| crystal | space group | system | functional | result |
|---|---|---|---|---|
| Ti₆Si₂BC | C2/m | (001) in-plane biaxial strain of +2%, no out-of-plane cell relaxation | PBEsol+DMFT | maximum long-time d-shell magnetic moment in the paramagnetic phase 0.133 μB; highest instantaneous on-site magnetic moment of the d electrons 1.601 μB; quasiparticle mass enhancement 1.155 |
| Rb₂PbSe₂ | Ibam | - | DFT-HSE06 | calculated minimum direct band gap 2.085 eV; harmonic average of the effective mass of holes over crystal directions 2.088 m_0 |